formula & case & method & isotropic hyperfine parameter a for ¹¹B [MHz] & dipolar hyperfine coupling T of ¹¹B (A∥ = a_iso + 2T) [MHz] & CQ(¹¹B) [MHz] & atomic spin population (Voronoi partitioning) [electrons] \\
\hline
hexagonal BN & Be_B–V_B, at the measured lattice, charge -1, spin 1/2, about C1 symmetry, nucleus: B with 3 N at 1.39 to 1.45 Å, 1.39 Å from the atom with the most spin & DD-PBE0 on HSE06 geometries & -13.3 & 6.86 & 3.62 & 0.006 \\